{"compound": "V_O + N near the SiO₂/GaN(1-100) interface", "system": "0.7 Å into the a-SiO₂ from interface 1", "method": "HSE06", "remark": "one site in one model; the defect moves or rebonds away from this site; this method missed its lab check", "isotropic part of the 14N hyperfine tensor at the atom with the largest spin, charge state +2 [MHz]": 49.0}
{"compound": "substitutional N on an O site near the amorphous Al₂O₃/amorphous InGaZn₄O₇ interface", "system": "distance to interface 1 = 1.0 Å, in a-InGaZn₄O₇, nearest neighbors 1 × Al, 2 × Ga, 1 × Zn", "method": "HSE06", "remark": "one site in one model; this method missed its lab check", "isotropic part of the 14N hyperfine tensor at the atom with the largest spin, charge state +4 [MHz]": 42.5}